Computed values

At the RPBE level, S diffusion in bulk Ru (remark: the same calculation in r2SCAN missed its lab check) shows an Em of the substitutional S–Ru vacancy pair of 1.50 eV and a migration barrier of the S interstitial or interstitialcy of 0.85 eV.